First-principles data

When AgNO3 (space group R3m) is calculated with HSE06@PBE, the calculated direct gap E_g,dir is 4.131 eV.

We ran DFT-PBEsol on HfNbO4 (space group R-3m) and found that its calculated density is 9.046 g/cm³, its average nearest-neighbor distance ⟨d_NN⟩ is 2.134 angstrom, its unit cell dimension a is 3.575 angstrom, its lattice constant c is 33.38 angstrom and its mean bond length between the Nb site and its 8 nearest neighbours is 2.140 angstrom.

When TiAlC2 (space group P4/mmm) is calculated with PET-OMAD-S (machine-learned potential), the incompressibility is 255 GPa.

We ran SevenNet-l3i5 (machine-learned potential) on tetragonal SiS2 (same cell size and shape as GeS2) and found that its softest optical mode frequency at q = 0 (negative if unstable) is 92.13 1/cm.

When PtAl2 (space group Fm-3m) (same cell size and shape as PtIn2) is calculated with DFT-PBEsol, the elastic modulus C44 is 34.84 GPa.

We ran PET-MAD-S 1.6 (machine-learned potential) on InGa2N2As (space group P3m1) (-2% (11-20) biaxial strain) and found that its strain energy E_s is 9.233 meV atom⁻¹ and its average in-plane stress (σ_xx + σ_yy)/2 (tensile > 0) is -4.688 GPa.

We ran r²SCAN+D3(BJ) on AsS (space group C2/c) and found that its calculated direct gap E_g,dir is 2.041 eV.

When Al3P2As (space group P3m1) ((10-10) plane strained biaxially by +2.25%, remaining dimensions unchanged) is calculated with HSE06@PBE, the calculated direct gap E_g,dir is 2.928 eV.

We ran PET-MAD-S 1.6 (machine-learned potential) on BTiN2Cl (space group I-4m2) and found that its formation energy per atom is -1.0 eV atom⁻¹.

We ran r²SCAN+D3(BJ) on CdSiN2 (space group P-6m2) and found that its calculated density is 4.922 g/cm³, its average nearest-neighbor distance ⟨d_NN⟩ is 1.946 angstrom, its unit cell dimension a is 3.371 angstrom, its lattice constant c is 5.777 angstrom and its mean bond length between the Cd site and its 3 nearest neighbours is 1.946 angstrom.

When epsilon1-Cu3Ge (space group Pmmn) is calculated with DFT-PBEsol, the longest center-to-vertex distance in the Ge coordination polyhedron is 2.645 angstrom.

We ran DFT-PBEsol on ScInAl2Se6 (space group R3) and found that its hole effective mass m_h* harmonically averaged over directions is 0.782 mₑ, its G_H is 30.35 GPa, its E_Hill is 79.96 GPa, its elastic modulus C11 is 115.9 GPa and its elastic modulus C12 is 55.54 GPa.